[r2SCAN] TaNb2W5 (space group I4/mmm): spectral width of the hyperbolic regime = 0.00 eV, interband ε2 averaged over 800–2500 nm = 30
[r2SCAN] AlPdSr (space group #62): spectral width of the hyperbolic regime = 0.00 eV, interband ε2 averaged over 800–2500 nm = 36